Simulation summary

Calculations on the reaction Ru(tmm)(CO)3 → Ru(tmm)(CO)2* + CO (Ru(tmm)(CO)3 = tricarbonyl(trimethylenemethane)ruthenium) at a full inhibitor layer of (dimethylamino)dimethyl(3,3,3-trifluoropropyl)silane (bound by SiMe2(C2H4CF3)(NMe2) + H* → SiC5H10F3* + C2H7N; 0.7 per nm²) on methyl-functionalized amorphous SiO₂ (model of SiOCH) with 2.8 Si-CH₃/nm² and 1.4 OH/nm² (1.45 nm² cell, gas at 10 Pa) with transition-state theory on HSE06-D3(BJ)//r2SCAN+rVV10 (remark: not checked against measurements; one patch of a glass that a learned potential made; the slab may have a lower form; with estimated vibrations) yield a log10 of the net turnover frequency in s⁻¹ at 150 °C, neglecting competing reactions of -17.2, a log10 of the net turnover frequency in s⁻¹ at 250 °C, neglecting competing reactions of -14.1 and a log10 of the net turnover frequency in s⁻¹ at 350 °C, neglecting competing reactions of -11.9.
Calculations on the reaction N-H* + Hf(NEtMe)4 → N-Hf(NEtMe)3* + HNEtMe (Hf(NEtMe)4 = tetrakis(ethylmethylamido)hafnium) at a full inhibitor layer of acetic acid (bound by AcOH + NH2* → C2H3O2* + NH3; 4.3 per nm²) on amorphous Si3N4 with 4.3 NH2 and 4.3 NH per nm² (1.16 nm² cell, gas at 10 Pa) with transition-state theory on r2SCAN+rVV10 (remark: not checked against measurements; crowded by its periodic images; its edge-sharing tetrahedra may be unusually reactive; one patch of a glass that a learned potential made; the slab has a lower form; with estimated vibrations) yield a log10 of the net turnover frequency in s⁻¹ at 150 °C, neglecting competing reactions of -19.0, a log10 of the net turnover frequency in s⁻¹ at 250 °C, neglecting competing reactions of -16.7 and a log10 of the net turnover frequency in s⁻¹ at 350 °C, neglecting competing reactions of -15.1.